[DFT-r2SCAN] CaZn2O3 (P3m1): unit cell dimension a = 3.371 Å, unit cell dimension c = 8.315 Å
[OFR2] Mo2V2S5Se3 (P1): DOS near EF (about ±0.4 eV) = 0.563 states/eV per atom
[PET-MAD-S 1.6 (machine-learned potential)] K4Bi3SbS4Se4 (#8): bulk elastic modulus = 26 GPa
[DFT-r2SCAN] CaPdF4 (#140), Sr at the Ca position, 1-in-4 replacement: energy of substitution = 0.0 eV
[HISS] CoNiW2P4 (#164), (10-10)-oriented surface, film thickness 8.6 Å: DOS near EF (about ±0.2 eV) = 0.316 states/eV per atom
[DFT-r2SCAN] Ag5Al (#65), neutral Ag vacancy (site 1 of 3), supercell of 36 atoms (remark: doubtful): DOS near EF (about ±0.4 eV) = 0.296 states/eV per atom
[DFT-HSE06] InSn (#187), Cd at the In position, 1-in-18 replacement (remark: doubtful): DOS near EF (about ±0.4 eV) = 0.441 states/eV per atom
[revM06] Cd4MnSe4Te (I-4), neutral Te-on-Se antisite, 30-atom cell: calculated largest gap near EF = 3.125 eV, calculated E_gap (HOMO-LUMO) = 3.125 eV, net μ_spin per cell = 15 μB, maximum local spin moment = 4.560 μB
[rVV10] Zr3S2Se4 (P3m1), N substituting for Se (site 4 of 4), 1 in 16: energy of substitution = 1.0 eV
[HSE06+D3(BJ)] GdSI (Pmmn), sheet, 1 layer: ionization potential (IP) = 7.3 eV
[AM05] Hf3MnPd2 (#99): magnetic moment per atom = 0.5 Bohr magnetons per atom
[DFT-PBEsol] MgBeSe2 (#122), (1 1 0)-oriented surface, film thickness 10.0 Å: CBM depth below vacuum = 3.3 eV
[DFT-PBEsol] Fe3RuGa2 (#1) (remark: doubtful: it relaxed to a cell whose proportions differ from the given one's by over 8%): average volume per atom = 12 A^3/atom
[DFT-PBEsol] Co5PtAl8 (#10): average volume per atom = 13 A^3/atom
[DFT-r2SCAN] Co3Zn (#123): enthalpy of formation = 0.0 eV/atom
[DFT-HSE06] CsCdBiBr6 (#149), (11-20)-oriented surface, film thickness 10.9 Å: ionization potential (IP) = 7.4 eV
[DFT-HSE06] K3NaFeCl6 (R-3c), Rb substituting for K, 1 in 12 (remark: doubtful: the cells may differ in a second way, such as a distortion that only some of them made, so their differences needn't come from the stated change): calculated largest gap near EF = 3.898 eV, calculated E_gap (HOMO-LUMO) = 3.898 eV
[DFT-r2SCAN] Ca2IrRhAl (#44): bulk elastic modulus = 91 GPa
[DFT-PBEsol] BeZnSe2 (#26), (0 1 0)-oriented surface, film thickness 19.8 Å: calculated direct band gap = 2.346 eV
[DFT-PBEsol] Ga2Al5GeSb8 (C2), far pair (remark: doubtful): pair binding energy (negative = bound) = -0.041 eV
[DFT-PBEsol] Zr3NbBi (#12): average volume per atom = 22 A^3/atom
[PET-OMat-S (machine-learned potential)] MnAu5Zn2 (#55), neutral Mn on the Zn site, 32-atom host supercell, chemical potentials taken from the elemental phases: defect formation enthalpy ΔHf = 0.3 eV
[r²SCAN+rVV10] Ruddlesden-Popper Ba2SnO4 (#139), Cd at the Sn position, 1-in-5 replacement: net μ_spin per cell = 2 μB, maximum local spin moment = 0.313 μB
[DFT-PBEsol] TaNb2Si2Ge4 (#1): bulk elastic modulus = 171 GPa
[DFT-r2SCAN] NbMo2Pt (#131), neutral Mo on the Pt site, supercell of 32 atoms: mean outward relaxation of the nearest neighbours around the defect = -0.008 Å, greatest distance moved by any host atom = 0.030 Å
[DFT-r2SCAN] Ca2FePbO6 (#14) (remark: not the ground state): maximum local spin moment = 3.249 μB
[DFT-r2SCAN] PuSb2 (#64), (1 1 0)-oriented surface, film thickness 8.6 Å: WF = 3.7 eV
[DFT-HSE06] M-type GdTaO4 (C2/c), F substituting for O (4-fold site), 6.25% F (remark: doubtful: the run may have ended in a false, metastable or unconverged electronic or spin state): net μ_spin per cell = 27 μB
[MACE-MPA-0 (machine-learned potential)] LaZnPS (#166), (11-20)-oriented surface, film thickness 4.3 Å: specific surface energy = 0.5 J/m^2
[DFT-HSE06] TiNbNi (#46), (0 1 0)-oriented surface, film thickness 9.1 Å (remark: doubtful: it includes the strain energy of another functional's geometry): specific surface energy = 2.4 J/m^2
[DFT-r2SCAN] A15 Nb3Al (#223), Ni at the Al position, 1-in-8 replacement: energy of substitution = 0.6 eV
[optPBE-vdW] Ni7GaP2 (#139): DOS near EF (about ±0.2 eV) = 0.534 states/eV per atom